DFT results

gas-phase reaction Y(nPr)3 → YH(nPr)2 + propene | transition-state theory on CCSD(T)//PBE0-D3(BJ) (remark: not checked against measurements; the saddle lies below the separated products) | log10 of the HPL rate constant k∞ in s⁻¹ at 200 °C 5.6 | log10 of the HPL rate constant k∞ in s⁻¹ at 300 °C 7.0 | log10 of the HPL rate constant k∞ in s⁻¹ at 400 °C 8.0
Si(111), with one H on each top Si atom, ordered monolayer of the alkyne C12H5F17 (Si-H* + R-C≡CH → Si-CH=CHR*, R = 1H,1H,2H,2H-perfluorodecyl), 2.23 molecules per nm², 2 per cell | rev-vdW-DF2 (remark: this kind of calculation missed its lab check) | ML thickness (top atom of uncoated substrate to top atom of film, leaving out H) 11.8 Å
rutile SnO2 [P42/mnm], Fe on Sn's site, charge 0, spin 2, about D2h symmetry, nucleus: Sn with 6 O at 2.04 to 2.08 Å, 3.7 Å from the atom with the most spin, mean of 4 alike | HSE06 | Voronoi spin population of the atom 0.002 electrons | s-orbital spin population in the atom's PAW sphere 0.001 electrons | p-projected spin magnetization within the atom's PAW sphere 0.001 electrons | Nd↑ − Nd↓ in the atom's PAW sphere 0.002 electrons | f-projected spin magnetization within the atom's PAW sphere 0.001 electrons
amorphous In-Ga-Zn oxide (In:Ga:Zn = 1:1:4), O atom (bonded to 3 Zn; to 4 Zn without the defect; 2.75 Å from the defect) at an O vacancy (charge +2; the missing O was bonded to 1 In, 1 Ga and 2 Zn; nearest metals Ga at 2.0 Å, Zn at 2.1 Å, Zn at 2.6 Å, In at 2.7 Å and Zn at 3.2 Å) | HSE06 on r2SCAN geometries (remark: such values missed their lab check; a learned potential made the glass; includes a lasting rearrangement of the glass) | ¹⁷O quadrupolar coupling constant C_Q 2.12 MHz
the gas-phase reaction Co(Me-amd)2 → CoH(Me-amd) + CH3NC(CH3)NCH2, Me-amd: N,N'-dimethylacetamidinate | RPBE//ωB97M-V (remark: the same calculation in ωB97M-V missed its lab check on main-group barriers; the saddle lies below the separated products; a ground state's spin is unsure; a bond opens before this saddle, over an unknown barrier) | activation enthalpy at 298 K (one step) 142.3 kJ/mol
amorphous indium gallium zinc oxide with an atomic ratio of In:Ga:Zn = 2:1:2, Ga atom (bonded to 5 O; to 4 O without the defect; 2.53 Å from the defect) at an O vacancy holding one H (charge -1; as H on metal; the missing O was bonded to 3 In; nearest metals In at 2.1 Å, In at 2.1 Å, In at 2.2 Å, Ga at 3.3 Å and In at 3.3 Å) | r²SCAN (remark: such values missed their lab check; a learned potential made the glass; metals trap two of the electrons, and in HSE06 such forms are almost never as stable as charge +1) | nuclear quadrupole coupling constant C_Q of ⁷¹Ga 15.7 MHz | η (EFG) 0.54
In2O3 (Ia-3) with Sn on 1.56% of the In sites (4.8×10²⁰ cm⁻³), periodic array of neutral dopants, site beside 6 O, at the undoped r2SCAN lattice, site symmetry -3, no spin-orbit coupling | r²SCAN (remark: not checked against measurements; another form is close in energy, and other methods may prefer it) | rigid-band EF − E_CBM of the pure host at equal electron concentration 0.845 eV | g(EF) of the undoped host in the rigid-band model at equal electron concentration 1.1e+21 per eV per cm³
O-site N dopant in amorphous InGaZnO (In/Ga/Zn = 1/2/1), at an O site originally bonded to Ga at 1.84 Å, Ga at 1.87 Å, Zn at 2.33 Å | HISS (remark: a learned potential made the glass; not checked against measurements, and a related check on crystals missed; one site in one model) | energy of reaction of ½N₂ with the oxygen vacancy of charge 0 to give a filled site of charge -1 (Fermi level at the bottom of the conduction band, negative if energetically favourable) 0.04 eV | energy of reaction of ½N₂ with the oxygen vacancy of charge +2 to give a filled site of charge -1 (Fermi level at the bottom of the conduction band, negative if energetically favourable) -0.90 eV
a-Al₂O₃ (7.2 OH/nm²), reaction [C6H6N]* + WCl5 → Cl* + [C6H6N]WCl4 at a full inhibitor layer of aniline (bound by aniline + OH* → C6H6N* + H2O; 4.5 per nm²), 1.11 nm² cell | HSE06-D3(BJ)//r2SCAN+rVV10 (remark: not checked against measurements; its electronic state is in doubt; one patch of a glass that a learned potential made; the slab has a lower form; the top may be a constrained point on the way into the layer) | ΔE‡ (from the adsorbed state) 2.36 eV
o-HfO₂ [Pca2₁, orthorhombic], hafnium monovacancy (V_Hf), charge -1, spin 1/2, about C1 symmetry, nucleus: O with 1 O at 1.32 Å and 1 Hf at 2.40 Å, part of the defect and with the most spin | DD-PBE0 on HSE06 geometries (remark: the state is in doubt; the electron may be partly the host's own) | ¹⁷O isotropic hyperfine coupling constant -50.0 MHz | axial component of the ¹⁷O hyperfine tensor, (A∥ − A_iso)/2 -104 MHz | eQV_zz/h at the ¹⁷O nucleus 16.8 MHz | Voronoi spin population of the atom 0.608 electrons
gaseous Ti(C5Me5)(OMe), name: methoxo(pentamethylcyclopentadienyl)titanium | binary-encounter-Bethe (BEB) theory on Hartree-Fock orbitals with an ωB97M-V threshold (remark: not checked against measurements; Hartree-Fock's electronic state may differ from DFT's) | total EI cross section (50 eV) 30.0 Å² | total EI cross section (70 eV) 31.9 Å² | total EI cross section (100 eV) 31.3 Å² | total EI cross section (200 eV) 25.0 Å² | total EI cross section (500 eV) 14.8 Å² | total EI cross section (1000 eV) 8.99 Å²
a-GaZnO (Ga:Zn = 1:2), O atom (neighbours Ga at 1.83 Å (which has 3 O), Zn at 1.93 Å (4 O), Zn at 1.96 Å (4 O); 2.92 Å from the defect) at an O vacancy (charge +1; the missing O was bonded to 1 Ga and 3 Zn; nearest metals Ga at 2.0 Å, Zn at 2.2 Å, Zn at 2.3 Å, Zn at 2.7 Å and Zn at 3.3 Å) | HSE06 on r2SCAN geometries (remark: not checked against measurements; a learned potential made the glass; this form is never the stable one in HSE06) | A_iso(¹⁷O) -62.4 MHz | smallest-magnitude principal value of the ¹⁷O hyperfine tensor -46.0 MHz | ¹⁷O hyperfine coupling Ayy (intermediate-magnitude principal value) -47.1 MHz | ¹⁷O hyperfine tensor eigenvalue of greatest magnitude -94.1 MHz
hydrogenated amorphous silicon carbonitride (SiCN:H) with 21% H (modelled as Si46N32C26H28), one CH4 molecule, at one cell's bottleneck, in a ring of 11 Si, 5 C and 6 N atoms, centred 1.82 Å from the nearest atom of the undisturbed glass, closest contact H to H 1.73 Å | r2SCAN+rVV10 (remark: not checked against measurements; the glass is a bond-switching model; for the intact gas, which may also react with the glass) | overall permeation barrier along the optimal minimum-energy path (MEP) through the glass, referenced to the isolated gas species 0.99 eV | zero-point vibrational energy correction to the permeation barrier height 0.12 eV
reaction [VO₂(C₃H₄O₄)(H₂O)₃]⁺ ⇌ [VO(C₃H₂O₄)(OH)(H₂O)₂] + H₂O + H⁺ in aqueous solution, ligand, in any protonation state: malonate | PBE0-D3(BJ)/SMD//B3LYP-D4 with no outer waters and a literature proton hydration energy (remark: the same calculation in ωB97M-V/SMD missed its lab check; the method's mean absolute error on like measurements is 4.1 log units) | acid ionization constant (pK_a) at 25 °C -5.4
wurtzite GaN, antimony at the nitrogen position (Sb_N), charge +1, spin 1/2, about C1 symmetry | DD-PBE0 on HSE06 geometries | integrated spin density summed over all Ga sites 0.18 electrons | integrated spin density summed over all N sites 0.44 electrons | integrated spin density summed over all Sb sites 0.38 electrons
clean RuAl(110) with adsorbed WCl₆, coverage 1.00 per nm², reacted: split into WCl4 (on Al and Ru) and 2 × Cl (on Al and Ru), 2 W-Cl bonds opened | rev-vdW-DF2 (remark: the same calculation in r2SCAN+rVV10 missed its lab check; other products may be lower) | energy of reactive adsorption from the gas phase, negative for exothermic adsorption -5.71 eV
the aqueous cleavage of the Si-Ge bond of SiH(GeH3)2-GeH3 (a cluster model of SiGe) by HF, 3 further explicit waters, etchant at 1 mol/L, associative path | ωB97M-V/SMD//B3LYP-D4 (remark: this method missed its lab check; in ωB97M-V/SMD it lies below a neighboring minimum, so is no barrier from that side) | first transition-state Gibbs energy referenced to infinitely separated reactants (silicon–fluorine bond formation and 2 hydrogen transfers, 25 °C) 81.5 kJ/mol | free energy of the third activated complex (H transfer) relative to the sum of the individual reactant free energies at 25 °C 90.3 kJ/mol
HfO₂ (polar orthorhombic, No. 29) doped with Al and Nb on 6.25% and 6.25% of the cation sites respectively, stress-free, one quasi-random Hf28Al2Nb2O64 cell | PBEsol (remark: not checked against measurements) | Hill average of the bulk modulus, KH 200 GPa | shear modulus G (VRH) 104 GPa
the gas-phase dissociative ionization e⁻ + ReO2(OH) → ReO(OH)⁺ + O + 2 e⁻ | ωB97M-V//ωB97X-D3(BJ) (remark: not checked against measurements) | thermodynamic threshold energy at 0 K 15.31 eV
W native oxide, modeled as a-WO₃ with 4.1 OH/nm², H2O adsorbed on a full inhibitor layer of acetic acid (bound by AcOH + OH* → C2H3O2* + H2O; 3.4 per nm²), 1.46 nm² cell | transition-state theory on optB88-vdW//r2SCAN+rVV10 (remark: r2SCAN+rVV10 missed its lab check on layers' densities and losses; one patch of a glass that a learned potential made) | activation energy of non-dissociative desorption at 250 °C (Arrhenius) 0.76 eV | log10[k_des,mol (s⁻¹)] at 150 °C 7.7 | log10[k_des,mol (s⁻¹)] at 250 °C 9.4 | log10[k_des,mol (s⁻¹)] at 350 °C 10.6 | log10[k_des,mol (s⁻¹)] at 450 °C 11.4
the gas-phase dissociative ionization e⁻ + Zn(NHMe)2 → Zn(NHMe) + NHMe⁺ (rearranged) + 2 e⁻ | r2SCAN-D4//ωB97X-D3(BJ) (remark: not checked against measurements) | thermodynamic threshold energy at 0 K 9.21 eV
gas-phase dissociation GeMe(CF3) → GeMe + CF3 | CCSD(T)//ωB97X-D3(BJ) (remark: not checked against measurements) | bond dissociation energy at 0 K 2.83 eV
InP [F-43m], Si on In's site at the In core of the 90° Shockley partial, Burgers vector 1/6⟨112⟩, line along ⟨110⟩, glide plane (111), core structure: glide set, with the double-period reconstruction, one defect per 16.7 Å of line | HSE06 on r2SCAN geometries (remark: not checked against measurements) | thermodynamically stable defect charge state at the core, EF at 64% of the band gap above the VBM 1 e | equilibrium charge state q in the bulk for EF = E_VBM + 64% of Eg 1 e
an adatom of Ni on free-standing monolayer 1T-PtS2 | r2SCAN+rVV10 + spin-orbit coupling (remark: such values missed their lab check) | E(+/2+) - E_VBM -0.71 eV | E_CBM - E(+/2+) 2.73 eV | absolute (+2/+1) transition level (vacuum level = 0) -7.31 eV